Relaxed structures from a DFT study of these cases:
- a Si dangling bond (backed by three O) with added OH near the interface of SiO2 on Si(001) (model 2)
- a Si dangling bond (backed by three O) near the interface of SiO2 on Si(001) (model 2)

They can include metastable forms and reference structures, such as a clean host or a free molecule. Learned potentials proposed many of the starting structures, and made any amorphous part.

A periodic cell (H6O85Si167), relaxed in r2SCAN:
258
Lattice="12.1738 0 0 0 12.1738 0 0.0833 -0.0539 29.9199" pbc="T T T"
H 12.122 8.183 0.057
Si 9.067 6.955 0.207
Si 7.023 10.75 0.547
Si 4.106 5.245 0.671
O 7.849 7.937 0.662
Si 0.937 0.412 0.82
O 8.602 5.578 0.922
H 3.517 1.231 1.131
Si 10.054 3.009 1.081
O 3.856 6.797 1.055
Si 11.163 7.757 1.091
O 2.043 11.421 1.143
Si 4.902 1.76 1.23
Si 0.02 4.093 1.22
Si 10.908 11.645 1.253
Si 7.313 8.843 1.942
O 2.982 9.099 1.884
Si 6.143 0.055 2.217
Si 8.73 4.592 2.225
Si 1.13 2.334 2.302
Si 4.731 3.76 2.377
Si 3.536 7.648 2.412
Si 9.916 1.151 2.474
Si 12.051 6.066 2.46
Si 10.99 9.657 2.462
Si 2.51 10.562 2.455
Si 6.737 4.273 3.533
Si 5.583 7.999 3.504
Si 7.927 0.663 3.635
Si 9.029 9.189 3.619
Si 4.349 11.495 3.616
Si 2.951 3.005 3.684
Si 1.792 6.674 3.702
Si 10.269 5.457 3.817
Si 0.632 10.222 3.826
Si 11.639 1.811 3.873
Si 6.126 6.126 4.894
Si 3.673 1.162 4.976
Si 7.305 2.478 4.989
Si 9.635 7.349 5.041
Si 4.935 9.712 5.015
Si 8.488 10.993 5.016
Si 2.387 4.839 5.052
Si 0.043 12.105 5.127
Si 10.966 3.655 5.155
Si 1.217 8.429 5.165
Si 5.484 1.829 6.348
Si 4.288 5.478 6.306
Si 1.889 0.561 6.416
Si 9.108 3.034 6.425
Si 7.853 6.703 6.402
Si 11.497 7.886 6.43
Si 3.099 9.092 6.401
Si 6.701 10.359 6.403
Si 10.331 11.538 6.402
Si 0.612 4.269 6.484
Si 6.092 0.011 7.737
Si 4.878 3.658 7.714
Si 3.677 7.27 7.743
Si 9.735 1.192 7.76
Si 1.245 2.397 7.768
Si 8.496 4.873 7.762
Si 12.138 6.088 7.815
Si 7.277 8.53 7.766
Si 10.933 9.726 7.778
Si 2.479 10.918 7.772
Si 7.917 0.583 9.109
Si 11.58 1.777 9.116
Si 3.063 3.036 9.112
Si 6.684 4.248 9.123
Si 1.829 6.713 9.117
Si 5.462 7.915 9.129
Si 9.105 9.118 9.123
Si 0.617 10.33 9.111
Si 4.288 11.57 9.118
Si 10.315 5.46 9.152
Si 3.664 1.203 10.49
Si 7.286 2.389 10.463
Si 10.94 3.598 10.461
Si 2.438 4.872 10.452
Si 6.096 6.097 10.473
Si 9.724 7.315 10.487
Si 1.222 8.532 10.503
Si 4.868 9.755 10.488
Si 8.524 10.944 10.489
Si 12.191 12.132 10.507
Si 9.115 2.959 11.812
Si 0.597 4.25 11.784
Si 4.269 5.479 11.811
Si 7.909 6.727 11.848
Si 6.693 10.366 11.84
Si 1.854 0.565 11.871
Si 5.482 1.79 11.863
Si 11.542 7.935 11.851
Si 3.041 9.184 11.861
Si 10.361 11.502 11.868
Si 1.244 2.442 13.134
Si 8.499 4.824 13.09
Si 12.119 6.067 13.13
Si 3.681 7.331 13.134
Si 9.71 1.134 13.208
Si 4.901 3.656 13.171
Si 7.348 8.596 13.215
Si 10.978 9.719 13.318
Si 2.427 10.943 13.342
Si 6.032 12.126 13.259
Si 11.596 1.796 14.449
Si 1.797 6.736 14.377
Si 3.077 3.039 14.492
Si 6.739 4.267 14.524
Si 10.268 5.422 14.467
Si 5.512 7.951 14.5
Si 7.869 0.515 14.594
Si 9.134 9.16 14.698
Si 4.263 11.501 14.742
Si 0.598 10.343 14.761
Si 2.54 4.979 15.688
Si 7.399 2.443 15.845
Si 10.964 3.594 15.784
Si 6.348 6.2 15.813
Si 9.399 7.11 15.87
Si 12.152 0.142 16.009
Si 3.66 1.284 15.952
Si 1.153 8.347 15.972
Si 4.851 9.562 16.096
Si 8.486 10.977 16.148
O 7.863 6.652 16.433
Si 0.609 4.478 16.946
Si 4.217 6.032 17.03
Si 11.482 7.284 17.132
Si 10.106 0.263 17.237
Si 5.558 1.993 17.182
Si 9.345 2.586 17.192
Si 1.794 0.907 17.342
Si 3.207 8.224 17.284
Si 6.737 9.944 17.515
O 12.123 5.849 17.596
O 5.306 3.332 18.073
O 6.021 0.85 18.23
H 2.171 11.95 18.229
Si 1.455 2.997 18.51
O 11.331 8.071 18.538
O 9.116 3.328 18.664
Si 4.262 4.399 18.7
O 3.007 8.546 18.889
O 2.884 3.604 19.04
Si 6.036 11.601 18.982
O 9.92 10.168 19.179
Si 7.269 8.394 19.338
O 8.825 7.858 19.426
Si 10.514 11.658 19.393
O 6.251 7.114 19.474
Si 10.24 8.645 19.559
O 4.563 11.386 19.637
O 0.462 2.924 19.791
O 12.086 11.678 19.849
O 4.878 4.931 20.099
O 7.152 11.671 20.151
Si 8.895 3.194 20.268
Si 2.946 8.344 20.497
O 9.681 0.106 20.634
O 7.887 1.974 20.579
Si 5.38 6.368 20.64
H 7.026 9.204 20.553
O 2.348 0.033 20.811
O 1.446 7.934 20.937
Si 8.136 0.436 21.004
O 10.312 2.901 20.985
O 8.233 4.5 20.974
O 4.071 7.269 20.982
O 10.966 8.654 20.992
Si 3.68 11.282 20.982
Si 11.898 2.746 21.209
O 3.265 9.745 21.217
Si 0.768 12.098 21.174
Si 12.204 7.909 21.724
O 0.173 1.301 21.773
O 11.745 6.363 21.794
O 6.319 6.025 21.926
O 4.575 11.73 22.241
O 0.144 3.841 22.304
Si 7.332 4.804 22.299
O 0.663 10.964 22.295
O 7.862 0.122 22.552
O 6.536 3.451 22.739
Si 12.027 5.282 22.947
H 7.806 0.792 23.239
O 0.123 8.62 23.188
O 8.246 5.205 23.583
Si 12.229 10.199 23.564
O 1.164 5.782 23.727
Si 4.618 0.012 23.784
O 4.964 1.587 23.78
O 10.717 10.743 23.788
O 10.818 5.312 24.004
Si 6.103 2.668 24.088
O 3.159 11.907 24.429
Si 9.435 4.8 24.614
O 7.379 1.86 24.735
O 5.729 11.423 24.663
O 9.585 3.188 24.761
O 0.974 10.49 24.875
O 8.223 10.604 24.852
O 3.245 5.182 25.022
O 5.601 6.354 24.972
O 6.294 8.887 24.96
Si 9.739 11.091 25.029
O 5.529 3.744 25.13
O 9.668 0.54 25.227
Si 1.661 5.387 25.197
Si 8.856 1.924 25.445
Si 6.725 10.387 25.376
Si 4.749 5.094 25.523
Si 2.395 10.973 25.496
O 0.972 3.964 25.608
Si 6.038 7.608 25.894
O 3.314 9.701 25.895
O 9.203 5.476 26.07
O 1.299 6.604 26.209
O 10.36 10.199 26.225
O 2.916 2.454 26.56
O 7.379 7.259 26.726
O 0.451 1.544 26.825
Si 1.377 2.9 26.77
O 2.158 11.753 26.89
O 8.714 2.219 27.021
O 4.855 7.906 26.954
O 6.654 10.522 27.008
O 4.727 5.162 27.138
H 3.618 2.635 27.194
Si 8.279 6.037 27.274
Si 3.726 8.996 27.303
O 12.022 8.489 27.5
Si 1.097 7.42 27.597
Si 11.146 9.87 27.582
Si 0.914 0.225 27.684
O 7.308 4.822 27.762
O 2.424 8.29 27.946
O 12.03 11.195 27.893
O 5.444 2.917 28.088
O 1.14 3.686 28.146
Si 5.778 4.51 28.165
O 5.491 0.293 28.276
O 4.4 10.054 28.342
Si 5.817 10.864 28.378
O 9.283 0.149 28.487
Si 8.861 1.712 28.538
O 9.156 6.599 28.519
O 0.919 6.27 28.742
O 10.003 9.782 28.756
Si 5.856 1.671 29.055
O 1.288 0.754 29.173
O 7.451 1.802 29.317
Si 1.313 4.778 29.303
O 9.867 2.649 29.387
O 5.5 5.122 29.626
Si 9.391 11.089 29.578
O 2.886 4.71 29.75

A periodic cell (H6O85Si167), relaxed in r2SCAN:
258
Lattice="12.1738 0 0 0 12.1738 0 0.0833 -0.0539 29.9199" pbc="T T T"
H 12.136 8.176 0.064
Si 9.083 6.942 0.215
Si 7.04 10.744 0.548
Si 4.119 5.245 0.67
O 7.866 7.929 0.664
Si 0.944 0.405 0.82
O 8.618 5.57 0.938
H 3.544 1.227 1.111
Si 10.082 3.008 1.123
O 3.874 6.796 1.062
Si 11.176 7.752 1.099
O 2.054 11.419 1.145
Si 4.929 1.757 1.218
Si 0.042 4.1 1.232
Si 10.92 11.644 1.27
Si 7.329 8.835 1.943
O 2.997 9.097 1.889
Si 6.159 0.051 2.218
Si 8.746 4.59 2.246
Si 1.148 2.331 2.303
Si 4.749 3.754 2.372
Si 3.552 7.647 2.419
Si 9.936 1.145 2.503
Si 12.068 6.069 2.474
Si 11.005 9.652 2.471
Si 2.524 10.561 2.458
Si 6.748 4.268 3.541
Si 5.599 7.994 3.51
Si 7.939 0.655 3.645
Si 9.043 9.182 3.626
Si 4.364 11.492 3.619
Si 2.971 2.999 3.685
Si 1.81 6.673 3.712
Si 10.287 5.457 3.831
Si 0.648 10.218 3.833
Si 11.666 1.808 3.887
Si 6.139 6.12 4.902
Si 3.69 1.158 4.982
Si 7.318 2.473 4.997
Si 4.95 9.708 5.019
Si 8.501 10.986 5.024
Si 2.403 4.832 5.056
Si 9.649 7.346 5.053
Si 0.063 12.1 5.138
Si 10.984 3.651 5.166
Si 1.234 8.426 5.175
Si 4.301 5.472 6.315
Si 1.908 0.555 6.426
Si 5.498 1.823 6.358
Si 9.123 3.027 6.432
Si 7.866 6.696 6.41
Si 11.512 7.882 6.439
Si 3.115 9.088 6.409
Si 6.714 10.351 6.411
Si 10.346 11.532 6.409
Si 0.63 4.264 6.492
Si 6.106 0.004 7.745
Si 4.892 3.652 7.723
Si 9.749 1.185 7.768
Si 1.261 2.391 7.777
Si 8.51 4.866 7.77
Si 12.152 6.082 7.824
Si 3.69 7.264 7.751
Si 7.288 8.522 7.775
Si 10.947 9.721 7.787
Si 2.496 10.912 7.782
Si 7.931 0.575 9.118
Si 11.595 1.769 9.124
Si 3.077 3.029 9.122
Si 6.698 4.24 9.132
Si 1.843 6.706 9.127
Si 5.474 7.908 9.139
Si 9.118 9.111 9.131
Si 0.632 10.324 9.12
Si 4.304 11.562 9.129
Si 10.328 5.452 9.16
Si 3.677 1.194 10.499
Si 7.298 2.38 10.472
Si 10.952 3.59 10.469
Si 2.45 4.865 10.462
Si 6.108 6.09 10.482
Si 9.735 7.307 10.496
Si 1.235 8.526 10.512
Si 4.88 9.747 10.499
Si 8.536 10.935 10.497
Si 0.03 12.124 10.516
Si 9.127 2.95 11.82
Si 0.609 4.24 11.793
Si 4.281 5.471 11.821
Si 1.868 0.554 11.88
Si 5.494 1.781 11.873
Si 7.92 6.72 11.858
Si 11.554 7.928 11.859
Si 3.053 9.176 11.872
Si 6.706 10.356 11.851
Si 10.373 11.491 11.876
Si 1.256 2.43 13.142
Si 8.509 4.814 13.098
Si 12.131 6.059 13.135
Si 3.694 7.323 13.145
Si 9.719 1.122 13.215
Si 4.911 3.646 13.18
Si 7.359 8.588 13.228
Si 10.988 9.709 13.329
Si 6.042 12.115 13.27
Si 2.437 10.932 13.355
Si 1.808 6.726 14.386
Si 11.607 1.781 14.452
Si 3.089 3.025 14.501
Si 6.748 4.255 14.533
Si 10.28 5.416 14.47
Si 5.523 7.943 14.514
Si 7.878 0.505 14.605
Si 9.145 9.151 14.713
Si 0.606 10.332 14.773
Si 4.275 11.487 14.755
Si 2.551 4.967 15.693
Si 10.978 3.586 15.777
Si 6.359 6.188 15.822
Si 7.406 2.432 15.856
Si 9.409 7.098 15.881
Si 12.153 0.13 16.021
Si 3.67 1.27 15.962
Si 1.163 8.334 15.982
Si 4.861 9.55 16.118
Si 8.493 10.969 16.164
O 7.874 6.639 16.442
Si 0.619 4.463 16.948
Si 4.228 6.014 17.037
Si 11.493 7.267 17.141
Si 5.568 1.973 17.196
Si 9.359 2.597 17.189
Si 10.105 0.266 17.254
Si 1.8 0.889 17.346
Si 3.214 8.205 17.3
Si 6.751 9.928 17.541
O 12.133 5.832 17.602
O 5.318 3.311 18.088
O 6.025 0.823 18.239
H 2.171 11.93 18.231
Si 1.46 2.976 18.509
O 9.15 3.38 18.643
O 11.344 8.051 18.55
Si 4.267 4.379 18.704
O 3.004 8.509 18.907
O 2.889 3.582 19.038
Si 6.024 11.582 19.006
O 9.913 10.145 19.168
O 8.838 7.83 19.439
Si 7.282 8.368 19.358
Si 10.49 11.639 19.407
O 6.26 7.094 19.509
Si 10.248 8.627 19.562
O 4.537 11.355 19.621
O 0.467 2.899 19.789
O 12.06 11.661 19.866
O 4.87 4.912 20.107
Si 8.906 3.202 20.241
O 7.088 11.669 20.228
O 7.891 1.97 20.465
Si 2.945 8.315 20.516
H 7.055 9.184 20.574
O 9.643 0.053 20.658
Si 5.38 6.338 20.665
O 2.331 0.012 20.801
Si 8.112 0.468 20.998
O 10.311 2.868 20.963
O 8.247 4.489 20.978
O 4.075 7.248 21.007
O 1.445 7.905 20.963
O 10.974 8.659 20.997
Si 3.662 11.261 20.973
Si 11.895 2.73 21.203
O 3.257 9.724 21.226
Si 0.755 12.084 21.18
Si 12.197 7.898 21.739
O 0.168 1.289 21.781
O 11.713 6.36 21.809
O 6.308 5.967 21.949
O 4.561 11.725 22.224
O 0.138 3.836 22.288
Si 7.358 4.774 22.319
O 0.663 10.953 22.306
O 7.856 0.447 22.588
O 6.643 3.391 22.789
Si 12.023 5.269 22.949
H 7.858 11.793 23.082
O 0.111 8.613 23.202
O 8.275 5.246 23.576
Si 12.232 10.192 23.577
O 1.167 5.779 23.711
Si 4.608 0.009 23.766
O 4.98 1.569 23.775
O 10.727 10.751 23.815
O 10.839 5.276 24.031
Si 6.135 2.626 24.127
O 3.151 11.912 24.422
Si 9.437 4.78 24.611
O 5.715 11.374 24.613
O 9.534 3.163 24.705
O 8.207 10.669 24.723
O 0.978 10.478 24.886
O 7.302 1.872 24.972
O 3.247 5.253 25.029
O 5.635 6.353 24.964
O 6.365 8.87 24.961
Si 9.737 11.101 25.045
O 5.471 3.747 25.075
Si 1.66 5.412 25.191
O 9.666 0.534 25.275
Si 6.738 10.388 25.352
Si 8.843 1.922 25.473
Si 4.754 5.106 25.504
Si 2.401 10.973 25.495
O 0.996 3.981 25.612
Si 6.075 7.595 25.894
O 3.338 9.708 25.878
O 9.216 5.444 26.076
O 1.27 6.63 26.192
O 10.269 10.156 26.241
O 2.931 2.451 26.57
O 7.404 7.241 26.742
O 0.471 1.557 26.812
Si 1.396 2.913 26.771
O 4.88 7.912 26.935
O 2.16 11.744 26.892
O 8.862 2.267 27.05
O 6.704 10.544 26.979
O 4.747 5.167 27.123
H 3.648 2.665 27.176
Si 8.299 6.011 27.283
Si 3.749 8.999 27.283
O 12.026 8.509 27.503
Si 1.101 7.436 27.588
Si 11.125 9.873 27.577
Si 0.908 0.23 27.667
O 7.321 4.805 27.769
O 11.996 11.219 27.825
O 2.44 8.3 27.922
O 5.438 2.918 28.081
O 1.15 3.692 28.151
Si 5.784 4.509 28.157
O 5.536 0.295 28.265
O 4.439 10.06 28.311
Si 5.857 10.868 28.359
O 9.288 0.153 28.509
O 9.177 6.575 28.528
Si 8.909 1.73 28.553
O 0.937 6.282 28.733
O 10.016 9.786 28.779
Si 5.886 1.679 29.041
O 1.272 0.733 29.167
O 7.478 1.843 29.291
Si 1.322 4.789 29.302
O 9.911 2.637 29.436
O 5.506 5.124 29.617
Si 9.402 11.096 29.598
O 2.895 4.719 29.752

A periodic cell (H6O85Si167), relaxed in HSE06:
258
Lattice="12.1738 0 0 0 12.1738 0 0.0833 -0.0539 29.9199" pbc="T T T"
H 12.1 8.156 0.073
Si 9.049 6.935 0.234
Si 7.032 10.742 0.559
Si 4.109 5.254 0.684
O 7.837 7.919 0.692
Si 0.931 0.403 0.837
O 8.599 5.565 0.96
Si 10.062 3.01 1.136
O 3.896 6.802 1.09
Si 11.145 7.746 1.115
H 3.532 1.225 1.163
Si 4.919 1.753 1.241
Si 0.019 4.102 1.244
O 2.045 11.427 1.17
Si 10.912 11.64 1.293
O 2.988 9.1 1.906
Si 7.313 8.839 1.961
Si 6.155 0.048 2.23
Si 1.133 2.336 2.308
Si 8.736 4.59 2.267
Si 4.745 3.756 2.38
Si 3.546 7.654 2.435
Si 9.927 1.146 2.514
Si 12.049 6.069 2.488
Si 10.993 9.647 2.487
Si 2.515 10.562 2.472
Si 5.59 8.006 3.528
Si 6.738 4.269 3.555
Si 9.03 9.186 3.637
Si 4.358 11.494 3.627
Si 7.932 0.657 3.655
Si 2.961 3.002 3.684
Si 1.796 6.677 3.716
Si 10.275 5.459 3.846
Si 0.638 10.217 3.842
Si 11.657 1.813 3.892
Si 6.13 6.125 4.908
Si 3.681 1.162 4.981
Si 7.308 2.474 5.005
Si 4.941 9.716 5.032
Si 8.493 10.99 5.032
Si 2.393 4.835 5.055
Si 9.638 7.351 5.06
Si 0.052 12.102 5.139
Si 10.975 3.653 5.173
Si 1.224 8.426 5.181
Si 4.291 5.476 6.312
Si 1.899 0.559 6.422
Si 5.487 1.826 6.358
Si 9.114 3.029 6.434
Si 7.856 6.7 6.414
Si 11.502 7.885 6.441
Si 3.105 9.091 6.412
Si 6.707 10.358 6.416
Si 10.338 11.536 6.409
Si 0.622 4.269 6.492
Si 6.097 0.01 7.744
Si 4.882 3.656 7.718
Si 3.681 7.267 7.747
Si 9.741 1.188 7.764
Si 1.254 2.394 7.771
Si 8.501 4.869 7.768
Si 12.144 6.086 7.821
Si 7.279 8.527 7.773
Si 10.939 9.725 7.785
Si 2.486 10.917 7.777
Si 7.924 0.579 9.11
Si 11.588 1.773 9.115
Si 3.07 3.033 9.114
Si 6.688 4.245 9.124
Si 1.834 6.712 9.12
Si 5.465 7.912 9.132
Si 9.11 9.115 9.124
Si 0.623 10.329 9.113
Si 4.294 11.568 9.121
Si 10.32 5.457 9.153
Si 2.443 4.87 10.45
Si 3.669 1.199 10.488
Si 7.29 2.384 10.46
Si 10.945 3.593 10.456
Si 6.1 6.095 10.471
Si 9.727 7.312 10.486
Si 1.227 8.531 10.501
Si 4.871 9.752 10.486
Si 8.528 10.94 10.486
Si 12.197 12.129 10.505
Si 9.12 2.952 11.802
Si 0.602 4.246 11.775
Si 4.274 5.477 11.806
Si 7.911 6.725 11.844
Si 11.546 7.934 11.845
Si 6.696 10.364 11.833
Si 1.86 0.559 11.865
Si 5.487 1.784 11.858
Si 3.045 9.182 11.857
Si 10.366 11.496 11.861
Si 1.248 2.436 13.12
Si 8.502 4.815 13.075
Si 12.123 6.064 13.115
Si 3.687 7.33 13.126
Si 9.711 1.126 13.196
Si 4.906 3.652 13.159
Si 7.351 8.597 13.205
Si 10.982 9.716 13.312
Si 2.43 10.938 13.337
Si 6.033 12.119 13.253
Si 11.599 1.785 14.427
Si 10.273 5.415 14.444
Si 1.8 6.735 14.36
Si 3.081 3.032 14.472
Si 6.744 4.256 14.509
Si 5.516 7.953 14.49
Si 7.872 0.506 14.581
Si 9.135 9.16 14.686
Si 4.265 11.492 14.736
Si 0.601 10.339 14.754
Si 2.547 4.976 15.659
Si 7.4 2.43 15.831
Si 10.971 3.587 15.752
Si 6.358 6.196 15.785
Si 9.402 7.104 15.84
Si 3.66 1.281 15.933
Si 12.152 0.141 15.993
Si 1.155 8.338 15.958
Si 4.854 9.555 16.096
Si 8.486 10.975 16.139
O 7.87 6.647 16.403
Si 0.615 4.472 16.912
Si 4.228 6.027 16.991
Si 11.481 7.271 17.104
Si 10.103 0.27 17.217
Si 5.557 1.982 17.166
Si 9.35 2.596 17.161
Si 1.791 0.916 17.32
Si 3.207 8.205 17.27
Si 6.739 9.948 17.519
O 12.118 5.835 17.552
O 5.318 3.335 18.035
O 5.988 0.839 18.224
H 2.164 11.966 18.215
Si 1.464 3.006 18.483
O 11.324 8.031 18.52
O 9.13 3.367 18.617
Si 4.275 4.4 18.661
O 2.993 8.483 18.88
O 2.899 3.606 18.99
Si 6.012 11.6 18.987
O 9.954 10.152 19.124
Si 7.274 8.399 19.344
O 8.827 7.867 19.427
Si 10.504 11.651 19.371
O 6.258 7.125 19.499
Si 10.251 8.634 19.536
O 4.539 11.36 19.625
O 0.496 2.956 19.779
O 12.067 11.699 19.841
O 4.879 4.931 20.06
Si 8.911 3.203 20.218
O 7.09 11.684 20.191
O 7.903 1.973 20.468
Si 2.939 8.303 20.49
O 9.644 0.049 20.615
Si 5.384 6.348 20.64
H 7.043 9.222 20.552
O 2.331 0.007 20.794
O 10.328 2.877 20.912
O 1.444 7.894 20.948
Si 8.121 0.464 20.972
O 8.256 4.483 20.968
O 4.073 7.246 20.988
O 10.98 8.659 20.965
Si 3.656 11.253 20.967
Si 11.907 2.764 21.177
O 3.245 9.717 21.19
Si 0.754 12.111 21.162
O 0.191 1.327 21.748
Si 12.197 7.909 21.724
O 11.703 6.38 21.824
O 6.312 5.964 21.918
O 4.54 11.694 22.234
O 0.111 3.859 22.283
Si 7.355 4.769 22.299
O 0.624 10.994 22.293
O 7.875 0.41 22.56
O 6.624 3.396 22.764
Si 12.001 5.285 22.958
H 7.866 11.749 23.034
O 0.112 8.644 23.174
O 8.26 5.228 23.568
Si 12.221 10.216 23.564
O 1.141 5.779 23.73
Si 4.607 0.001 23.766
O 4.987 1.557 23.75
O 10.715 10.755 23.827
O 10.813 5.289 24.034
Si 6.121 2.634 24.102
O 3.159 11.922 24.441
Si 9.416 4.788 24.619
O 5.715 11.37 24.612
O 9.533 3.176 24.74
O 8.199 10.658 24.743
O 0.977 10.498 24.862
O 7.297 1.901 24.951
O 5.437 3.75 25.038
O 3.221 5.26 25.039
O 5.609 6.356 24.962
O 6.352 8.868 24.978
Si 9.725 11.105 25.054
Si 1.637 5.418 25.208
O 9.641 0.538 25.272
Si 6.728 10.385 25.363
Si 8.827 1.929 25.479
Si 4.732 5.104 25.493
Si 2.388 10.988 25.498
O 0.975 3.993 25.642
Si 6.045 7.591 25.9
O 3.308 9.72 25.897
O 9.18 5.462 26.076
O 1.249 6.638 26.204
O 10.265 10.172 26.253
O 2.905 2.45 26.571
O 0.448 1.572 26.847
Si 1.38 2.92 26.792
O 7.361 7.232 26.761
O 4.841 7.907 26.927
O 2.131 11.761 26.888
O 6.68 10.551 26.987
O 8.828 2.246 27.06
O 4.739 5.148 27.109
H 3.626 2.65 27.175
Si 8.267 6.009 27.294
Si 3.725 9 27.292
O 12.01 8.518 27.516
Si 1.079 7.442 27.598
Si 11.112 9.882 27.59
Si 0.891 0.237 27.683
O 7.299 4.794 27.774
O 11.985 11.223 27.841
O 2.418 8.302 27.932
O 5.41 2.908 28.098
O 1.163 3.699 28.174
Si 5.762 4.497 28.156
O 5.502 0.285 28.289
O 4.431 10.043 28.323
Si 5.839 10.863 28.37
O 9.282 0.162 28.544
O 9.135 6.571 28.547
Si 8.882 1.729 28.569
O 0.913 6.287 28.74
O 10.005 9.797 28.79
Si 5.857 1.669 29.055
O 1.259 0.723 29.185
O 7.447 1.827 29.297
Si 1.302 4.802 29.32
O 9.867 2.65 29.453
O 5.473 5.12 29.608
Si 9.394 11.099 29.619
O 2.861 4.75 29.802
